We ran N12 on Ba2MgS2I2 (I4/mmm) and found that its B_0 is 32 GPa.
When a neutral Ni vacancy (next to 2 Au, 3 Bi, 3 In and 6 Ni) in Ni3AuInBi (P3m1) (36-atom cell) is calculated with DFT (PBEsol), the mean density of states in a window of roughly ±0.4 eV centred on E_F is 0.585 states/eV per atom.
When neutral V_S in a sheet of HfSn2S2Se4 (27-atom supercell, referenced to the pure elements) is calculated with optB88-vdW (remark: doubtful: it includes the strain energy of another functional's geometry), the E_form is 1.1 eV.
We ran hybrid DFT (HSE06) on Li substituting for Zn in NbPt9Zn2 (P4/mmm) (1 in 4) and found that its energy of substitution is 0.2 eV.